Computed values

## ordered Zr0.5Ti1.5Co [Cmcm]
r2SCAN meta-GGA results
electric field gradient Vzz at Zr: 10.1 ×10²¹ V/m²
EFG asymmetry parameter η at the Zr site: 0.78
magnitude of CQ(Zr): 43.2 MHz
highest NQR transition frequency for Zr: 11.9 MHz
electric field gradient Vzz at Co: 3.70 ×10²¹ V/m²
EFG asymmetry parameter η at the Co site: 0.47

## Ce4Ga2O4S5 [P1]
r2SCAN meta-GGA results
magnetic moment: 0.13 Bohr magnetons per atom

## FrTbCdSe3 [Cmcm]
r2SCAN+rVV10 results
NN Cd–Se separation: 2.59 Å
NN Tb–Se separation: 2.91 Å
NN Fr–Se separation: 3.67 Å

## SrAl8 [I4/mmm]
r2SCAN meta-GGA results
intraband plasma frequency: 6.48 eV
√⟨v_F²⟩: 9.14 ×10⁵ m/s
bulk resistivity × electron mean free path: 11.4 ×10⁻¹⁶ Ω m²
ħω_p,min: 6.28 eV
largest principal value of ωp: 6.87 eV
resistivity–mean free path product along the best axis: 10.5 ×10⁻¹⁶ Ω m²

## Cr2Pt6B [Fm-3m]
r2SCAN meta-GGA results
ε2 at 3 eV excluding the intraband (Drude) term: 14
ε2 at 5 eV excluding the intraband (Drude) term: 8.2

## BaPbTeSe [P4/mmm]
r2SCAN+rVV10 results
electron band mass: 0.21 m0

## Zr(Se2O5)(SeO4) [Cc]
r2SCAN meta-GGA results
stiffness coefficient c44: 10.2 GPa
stiffness coefficient c55: 33.1 GPa
stiffness coefficient c66: 21.4 GPa
stiffness coefficient c15: -2.5 GPa
stiffness coefficient c25: 10.2 GPa
stiffness coefficient c35: -1.6 GPa

## henmilite (Ca2Cu[B(OH)4]2(OH)4)
r2SCAN+U results
maximum spin moment within an atomic sphere: 0.69 Bohr magnetons